1. hexagonal close-packed nickel: r2SCAN + spin-orbit coupling μ_orb of Ni (spins ∥ c) 0.050 μB, orbital moment of Ni for a-axis magnetisation 0.054 μB
2. AlPtPd (space group Pnma): r2SCAN formation energy -0.9 eV/atom